compound & system & theory & average interatomic distance in the bonds that stretch [angstrom] & longitudinal Cartesian force constant between the bonded atoms [eV/Å²] & share of the assigned vibration in the band [%] \\
\hline
α-cristobalite SiO2(101) with 4.9 single silanols per nm² & band of the Si-O stretch of O bonded to Hf and Si (mixed with the Hf-O stretch of O bonded to Hf and Si; motion of the slab's own bonds; one mode per cell) at the reacting site before the step O-Hf(C5H5)(NMe2)2* → O-HfH(C5H5)(NMe2)* + MeN=CH2 (earlier: HfCp(NMe2)3 binds at O-H and loses NMe2 as HNMe2), 1.6 nm² cell & r²SCAN+rVV10 & 1.598 & 27.9 & 59 \\